Q: What does DFT (r2SCAN) give for Mo4TaW in Cmmm, orthorhombic (remark: metallic, and in good metals electrons carry most of the heat)?
A: The Wiedemann–Franz electronic thermal conductivity at room temperature is 120 W m-1 K-1, the Pugh ratio (K/G) is 2.21, the longitudinal acoustic velocity is 5.80 km/s, the shear wave velocity is 3.08 km/s, the mean sound velocity vm is 3.44 km/s, the θ_Debye is 407 K and the lower limit of lattice thermal conductivity is 1.0 W m-1 K-1.

Task: estimate the DFT (r2SCAN) result for Zr3IrGa5 in P-62m (remark: metallic, and in good metals electrons carry most of the heat).
Answer: Wiedemann–Franz electronic thermal conductivity at room temperature 14 W m-1 K-1, Pugh ratio (K/G) 1.74, longitudinal acoustic velocity 5.30 km/s, shear wave velocity 3.03 km/s, mean sound velocity vm 3.36 km/s, θ_Debye 387 K and lower limit of lattice thermal conductivity 0.94 W m-1 K-1